{"formula": "Mg1 Nb2 Rh3", "sg": "P4/mmm", "case": "(1 0 1) surface, 11.2 Å thick film", "xc": "GGA-PBEsol", "work function [eV]": 4.15}
{"formula": "Al1 Cu2 Pd1", "sg": "F-43m", "case": "(1 1 0) surface, 8.3 Å thick film", "xc": "TM", "work function [eV]": 4.83}
{"formula": "Sr6Sb3O2", "sg": "I4/mmm", "xc": "MACE-MPA-0 (machine-learned potential)", "volume [Å³/atom]": 30.8}
{"formula": "Br2 Cl2 Cs2 Pb1", "sg": "I4/mmm", "case": "(1 0 0) surface, 11.2 Å thick film", "xc": "HSE", "electron affinity [eV]": 2.04}
{"formula": "Ir1 Rh8", "sg": "I4/mmm", "xc": "PET-OMAD-S (machine-learned potential)", "bulk modulus [GPa]": 285}
{"formula": "Mg3Ag3Zn2", "sg": "Immm", "case": "(010) surface, 11.2 Å film", "xc": "GGA-PBEsol", "surface energy [J/m2]": 0.91}
{"formula": "C1 In1 Nb1 V1", "sg": "P-3m1", "case": "Ga dopant on an In site, x_Ga = 25%", "xc": "GGA-PBEsol", "density of states within about 0.4 eV of the Fermi level [states/eV per atom]": 0.559}
{"formula": "In4 Pd11 Si1", "sg": "Immm", "case": "intermediate pair configuration", "xc": "r²SCAN", "density of states within about 0.4 eV of the Fermi level [states/eV per atom]": 0.350}
{"formula": "Ba6 S4 Se1", "sg": "C2/m", "xc": "r²SCAN", "volume [Å³/atom]": 37.0}
{"formula": "Mg3Y3PtCuAl", "sg": "P3", "case": "neutral Y vacancy, 27-atom cell", "xc": "r²SCAN", "mean outward shift of the defect site's first shell of neighbours [Å]": -0.098, "largest shift of a host atom [Å]": 0.456}
{"formula": "Y4Ir2Pd", "sg": "R-3m", "xc": "GGA-PBEsol", "volume [Å³/atom]": 22.2}
{"formula": "Ir2 La1 Sc1 Ti1", "sg": "I-4m2", "case": "(1 0 0) surface, 6.4 Å thick film", "xc": "MACE-MPA-0 (machine-learned potential)", "surface energy [J/m2]": 1.33}
{"formula": "Cr1 Mo5 N8 W2", "sg": "P3m1", "case": "P dopant on a N site (site 2 of 8), x_P = 3.12%", "xc": "r²SCAN", "lattice constant a [Å]": 2.840, "lattice constant c [Å]": 22.73, "mean distance from the doped site to its 6 nearest neighbours [Å]": 2.267, "change in volume per atom [%]": 1.466}
{"formula": "SnZnSeTe", "case": "neutral Sn-on-Zn antisite in a sheet, 36-atom cell", "xc": "GGA-PBEsol", "remark": "doubtful", "electron affinity [eV]": 4.79}
{"formula": "Gd2Zr2O7", "sg": "Fd-3m", "case": "P substituting for O (next to 4 Gd), 1 in 28", "xc": "GGA-PBEsol", "net spin moment of the cell [μB]": 57, "largest spin moment on one atom [μB]": 6.853}
{"formula": "Bi2 Ti1 Zr6", "sg": "P31m", "case": "neutral Bi monovacancy, 27-site supercell", "xc": "LDA", "density of states within about 0.4 eV of the Fermi level [states/eV per atom]": 0.976}
{"formula": "Ge1 La2 O9 Zr2", "sg": "C2/m", "case": "neutral antisite Ge on the Zr sublattice (site 1 of 2), 28-atom host supercell, chemical potentials taken from the elemental phases", "xc": "LDA", "remark": "doubtful: it includes the strain energy of another functional's geometry", "formation energy [eV]": 5.34}
{"formula": "Sc4Zr5", "sg": "I4/mmm", "xc": "r2SCAN+D3(BJ)+SOC", "remark": "doubtful: it includes the strain energy of another functional's geometry", "formation energy [eV/atom]": 0.03}
{"formula": "As2 Ba3 Ca3 P4", "sg": "P-62m", "case": "neutral O in an interstitial position, 36-atom host supercell, chemical potentials taken from the elemental phases", "xc": "r2SCAN+D3(BJ)", "remark": "doubtful: it includes the strain energy of another functional's geometry", "formation energy [eV]": -3.61}
{"formula": "Al6 Fe5 Mn1", "sg": "Cmmm", "case": "(0 1 0) surface, 18.2 Å thick film", "xc": "r²SCAN", "remark": "doubtful", "largest spin moment on one atom [μB]": 3.268}
{"formula": "B1 Ba1 Li1 O3", "sg": "P2₁/c", "case": "Ge dopant on a B site, 1 out of 8", "xc": "r²SCAN", "remark": "doubtful: the cell isn't fully relaxed", "net spin moment of the cell [μB]": 1, "largest spin moment on one atom [μB]": 0.128}
{"formula": "CdZn4Se2Te3", "sg": "R3m", "case": "(11-20) surface, 8.4 Å film", "xc": "TM", "remark": "doubtful: it includes the strain energy of another functional's geometry", "surface energy [J/m2]": 0.28}
{"formula": "PtPd4Cu4", "sg": "I4/mmm", "case": "(110) surface, 11.4 Å film", "xc": "HSEsol", "calculated band gap [eV]": 0.00}
{"formula": "Mo1 V1", "sg": "Pm-3m", "case": "(1 1 0) surface, 12.9 Å thick film", "xc": "WC", "remark": "doubtful: it includes the strain energy of another functional's geometry", "surface energy [J/m2]": 2.93}